Computed values

SnPb3Se4 (Pm-3m) by PBEsol => D$_{calc}$ 7.845 g/cm^3, average distance from each atom to its closest neighbor 3.035 Å, cell parameter a 6.069 Å, mean interatomic distance between tin and its 6 nearest neighbouring atoms 3.035 Å, mean interatomic distance between lead and its 6 nearest neighbouring atoms 3.035 Å
InGa$_{2}$AlO$_{6}$ (Cm) by LAK (remark: doubtful: it includes the strain energy of another functional's geometry) => ΔE$_{mix}$ vs. Cm Ga$_{3}$AlO$_{6}$ and Cm In$_{3}$AlO$_{6}$ -14.44 meV atom⁻¹
CaMn$_{2}$Sb$_{2}$ (P-3m1), antimony-site bismuth (BiSb), 1 of 12 replaced by PBE => net magnetic moment of the simulation cell (spin only) 0.056 Bohr magnetons, maximum local spin moment 3.876 Bohr magnetons
PbSnSSe(11-20) surface (R3m), slab thickness = 4.3 Å by HSE06 => calculated smallest direct gap 2.118 eV
Ge$_{2}$N$_{2}$O(110) surface (Imm2), slab thickness = 8.8 Å by HSE06 => calculated smallest direct gap 3.143 eV
Al$_{4}$Hf$_{3}$C$_{6}$ (R-3m), aluminum-site tin (SnAl) (site 1 of 2), 6.25% Sn substitution by PBEsol => DOS near E$_{F}$ (about ±0.4 eV) 0.121 states/eV per atom
ordered Sc$_{0.5}$In$_{0.5}$N(11-20) surface (R-3m), slab thickness = 4.9 Å by LDA (remark: doubtful: it includes the strain energy of another functional's geometry) => specific surface energy 2.55 J/m2
indium(III) nitride(11-20) surface, slab thickness = 7.1 Å by PBE+D3(BJ) (remark: doubtful: it includes the strain energy of another functional's geometry) => specific surface energy 1.56 J/m2
HfWN$_{2}$(11-20) surface (P-6m2), slab thickness = 7.3 Å by PBEsol => DOS near E$_{F}$ (about ±0.2 eV) 0.282 states/eV per atom
K$_{3}$TaO$_{8}$ (I-42m), tantalum-site niobium (NbTa), 1 of 4 replaced by r2SCAN => cell parameter a 6.812 Å, c lattice constant 7.763 Å, doped-site bond distance d$_{avg}$, averaged over the 8 nearest neighbours 2.030 Å, atomic volume change ΔΩ/Ω$_{0}$ -0.036 %
Na$_{2}$Bi$_{2}$S$_{3}$O (Imm2) by r2SCAN => mean interatomic distance between oxygen and its 6 nearest neighbouring atoms 2.717 Å
ordered Sb$_{2}$Se$_{0.5}$Te$_{2.5}$ (C2/m), ultrathin sheet, layer number N = 1 by r2SCAN+D3(BJ) => enthalpy of formation -0.10 eV/atom